Formula	Space group	Method	Result
CaIn3Bi2	C2/c	r2SCAN+rVV10	nearest neighbours (In–Bi) 3.08 Å; nearest neighbours (In–In) 3.27 Å; nearest neighbours (Ca–In) 3.32 Å
Y2RuAl3	R-3m	r²SCAN	nearest neighbours (Ru–Al) 2.72 Å; nearest neighbours (Y–Al) 3.17 Å
NpBa$_{2}$Rb$_{3}$S$_{6}$	#12	r2SCAN+rVV10	nearest neighbours (Np–S) 2.64 Å; nearest neighbours (Ba–S) 3.13 Å; nearest neighbours (Rb–S) 3.26 Å
VMoRh	P4/nmm	r²SCAN	nearest neighbours (V–Rh) 2.49 Å; nearest neighbours (Mo–Mo) 2.65 Å
In$_{2}$Ti$_{6}$Si	#189	r²SCAN	nearest neighbours (Ti–Si) 2.52 Å; nearest neighbours (Ti–In) 2.87 Å
Sr3NiFe2O9	P-3m1	r2SCAN+U	nearest neighbours (Fe–O) 1.86 Å; nearest neighbours (Ni–O) 1.95 Å; nearest neighbours (Sr–O) 2.70 Å
NpAg$_{2}$Cs$_{3}$Br$_{9}$	#164	r2SCAN+rVV10	nearest neighbours (Ag–Br) 2.70 Å; nearest neighbours (Np–Br) 2.77 Å; nearest neighbours (Cs–Br) 3.67 Å
Tl4Mo5O17	P-1	r²SCAN	nearest neighbours (Mo–O) 1.71 Å; nearest neighbours (Tl–O) 2.64 Å